Simulation summary

Formula, Space group, Method, Effective mass of holes at 9° to the a-axis [m_0], Hole eff. mass (15° from [01−1]) [m_0], Hole eff. mass (13° from [011]) [m_0]
Er2Au5F21, P-1, r²SCAN, 25, 28, 46